ScSnSbTe4 [R3m] by SCAN+rVV10 -> average electron effective mass 0.21 m_0
As2Bi5In7 [R3m] by r²SCAN -> volume per atom 35.5 A^3/atom
hydrogen bromide phase III, at p = 0.5 GPa by evGW0@r²SCAN -> calculated smallest valence-to-conduction band gap at the same k-point 8.197 eV
Nb3Ni [Pm-3n] by TM -> D(E) averaged from about 0.2 eV below to about 0.2 eV above E_F 1.143 states/eV per atom
Sn2SiGe3 [P3m1] by optB88-vdW -> formation energy per atom 0.11 eV atom⁻¹
vanadium sesquisulfide [R-3c], at p = 2 GPa by HISS -> calculated E_g 0.00 eV
AlBCu2S4 [I-4], +0.8% isotropic strain within the (001) plane by HISS -> calculated smallest valence-to-conduction band gap at the same k-point 3.447 eV, energy difference ΔE with respect to the unstrained lattice 0.797 meV/atom, mean in-plane stress (negative in compression) 0.970 GPa
NPdZr2 [R3m] by GGA-PBEsol -> elastic tensor component C13 123.8 GPa, elastic tensor component C33 311.2 GPa, elastic tensor component C44 55.94 GPa, direction-averaged ω_p 3.366 eV, bare in-plane plasma frequency ω_p,ab 3.929 eV, unscreened plasma frequency along c 1.762 eV
zinc tin nitride [R-3m] by RPA@r²SCAN -> formation energy per atom 0.12 eV atom⁻¹
Pb2SSe [C2/m] by r²SCAN+SOC (remark: doubtful: it includes the strain energy of another functional's geometry) -> formation energy per atom -0.56 eV atom⁻¹
thallium niobate [P4mm] by RPA@r²SCAN -> formation energy per atom -2.19 eV atom⁻¹
SSe2Zn3 [Cc] by Stillinger-Weber (force field) -> volume per atom 21.9 A^3/atom
Br4ClILa2 [Amm2], at p = 4 GPa by DD-RSH-CAM+SOC -> calculated E_g 3.65 eV
tin(IV) selenide [I-42d], -4.5% uniaxial deformation along [110], cell otherwise fixed by PET-OMat-S (machine-learned potential) (remark: without LO-TO splitting) -> highest phonon wavenumber at q = 0 (without LO–TO splitting) 235 1/cm
Ag3BaLu2 [P4/mmm] by PET-OMat-S (machine-learned potential) -> formation energy per atom -0.28 eV atom⁻¹
Mo5Sc [C2/m], -0.75% isotropic strain within the (001) plane by r²SCAN -> D(E) averaged from about 0.2 eV below to about 0.2 eV above E_F 0.657 states/eV per atom, energy difference ΔE with respect to the unstrained lattice 2.338 meV/atom, mean in-plane stress (negative in compression) -3.062 GPa